Calculated properties

[DFT (PBEsol)] Chevrel-phase Mo6InSe8 (R-3), (0001) plane strained biaxially by +2%, remaining dimensions unchanged: mean distance to the nearest neighbour = 2.555 Å, shortest distance from Se to its first shell of neighbours = 2.504 Å, longest distance from Se to its first shell of neighbours = 2.730 Å
[r2SCAN meta-GGA] rhombohedral Ge5Si2C3 (R3m) (remark: doubtful: it includes the strain energy of another functional's geometry): formation energy = 0.48 eV/atom
[rVV10] TaSnMo2Se8 (P-6m2) (remark: doubtful: it includes the strain energy of another functional's geometry): formation energy = -0.41 eV/atom
[r²SCAN+rVV10] tetragonal Pb2CdF6 (I4/mmm): formation energy = -2.49 eV/atom